ordered Mg0.25Cd0.75Te0.75Se0.25 (Pm) / LDA / computed band gap 0.83 eV
Bi2O2Se (I4/mmm), ε_biax = +3% in the (100) plane / HISS / computed band gap 1.20 eV
Ga2Al2TeS3Se2 (P1) / PBEsol / computed band gap 1.68 eV
ordered Cs0.5K0.5S (Imm2) / PBEsol / computed band gap 1.77 eV
Zr2PtAl3 (P3m1) / r2SCAN+SOC / computed band gap 0.00 eV
In2Si2S3O3 (P1), -1% strain applied along the [001] axis / TPSS / computed band gap 1.83 eV
AlGaYAs3 (C222_1), at the lattice parameters of InGaAlAs3 / HSE06 / computed band gap 1.68 eV
PbClBr (P3m1) / LDA / computed band gap 2.21 eV
TiBC (P6_3/mmc) / PBEsol+DMFT / computed band gap 0.00 eV
ordered Y3HgAl0.5In1.5 (I4mm) / HISS / computed band gap 0.00 eV
BiAgCs2Br6 double perovskite, ε_biax = +1% in the (001) plane / WC / computed band gap 1.14 eV; vs expt.: unstrained BiAgCs2Br6 (double perovskite, Fm-3m): band gap 1.95 eV (single crystal, indirect)
Pb3CdS2Se2 (R3m), -3% uniaxial strain along [11-20] / SCAN+rVV10 / computed band gap 0.84 eV
BeHg4SSe4 (R3m) / MN15 / computed band gap 1.45 eV
AgNi4Sn (F-43m) / optB86b-vdW / computed band gap 0.00 eV
Mo4RuAlN2 (P-6m2) / HISS / computed band gap 0.00 eV
Ag2GaBS4 (I-4) / DD-r2SCANH / computed band gap 3.12 eV